Calculations on tetragonal AlTl8 (I4/mmm) (in the In8Al lattice) with PBEsol yield a density of states within about 0.2 eV of the Fermi level of 0.423 states/eV per atom.
With r2SCAN+SOC, we obtain for tetragonal PbFe5 (P4/mmm) a density of states within about 0.2 eV of the Fermi level of 0.732 states/eV per atom, a largest spin moment on one atom of 2.889 μB and a largest orbital moment on one atom, in size of 0.073 μB.
Calculations on tetragonal NiPtFe3Mn3 (P4mm) with PBEsol yield a density of states within about 0.2 eV of the Fermi level of 1.144 states/eV per atom, a spin polarisation near the Fermi level of -8.93 % and a largest spin moment on one atom of 2.099 μB.
With HSE06+D3(BJ), we obtain for rhombohedral In2S2Te (R3m) ([0001] axis strained by -2.25%, remaining dimensions unchanged) a density of states within about 0.2 eV of the Fermi level of 0.161 states/eV per atom.